DFT results

Q: What does HSE06-D3(BJ)//r2SCAN+rVV10 give for the reaction O-AlMe(OH)* + H2O → O-Al(OH)2* + CH4 (co-reactant's ligand exchange; following O-H* + AlMe3 → O-AlMe2* + CH4 and then O-AlMe2* + H2O → O-AlMe(OH)* + CH4; the grafted Al is bonded to one O and one OH of the surface) on α-cristobalite SiO2(101) with 4.9 single silanols per nm² (1.63 nm² cell)?
A: The calculated E_gap (thin slab, incl. surface states, before reaction) is 6.41 eV, the top of the slab's occupied states referenced to vacuum before the step is -7.71 eV, the energy of the slab's lowest unoccupied state relative to the vacuum level before reaction is -1.29 eV, the calculated thin-slab E_g at the TS including surface states is 6.63 eV, the calculated thin-slab E_g including surface states after reaction and desorption of any gaseous byproduct is 7.18 eV and the vacuum-aligned highest occupied eigenvalue of the slab in the final state without any gas-phase product is -8.49 eV.